DFT results

Crystal	System	Theory	Remark	¹⁷O C_Q [MHz]	Electric field gradient asymmetry parameter
low-density a-InGaZnO₄ (ρ = 5.24 g/cm³)	O atom (bonded to 1 In, 1 Ga and 2 Zn; 2.69 Å from the defect) at an O vacancy holding one H (charge -1; as H on metal; the missing O was bonded to 2 In and 1 Ga; nearest metals In at 1.6 Å, In at 2.0 Å, In at 2.9 Å, In at 3.5 Å and Ga at 3.5 Å)	r²SCAN	such values missed their lab check; a learned potential made the glass; metals trap two of the electrons, and in HSE06 such forms are almost never as stable as charge +1	-1.49	0.28